Simulation summary

Calculations on the Al–Sr complex ($\mathrm{Al_{Hf}}$–$\mathrm{Sr_{Hf}}$) in monoclinic hafnium oxide (in its lowest form at each charge) with DD-r2SCAN (remark: not checked against measurements) yield a lowest principal elastic dipole moment at charge -3 and E$_{F}$ = E$_{v}$ (positive sign: defect expands the lattice) of 2.2 eV, an intermediate principal value of the elastic dipole tensor (positive = expansive) for charge state -3, Fermi level at the VBM of 11.8 eV and a highest elastic dipole principal value for the defect with charge -3, Fermi level at the top of the valence band (expansion positive) of 29.7 eV.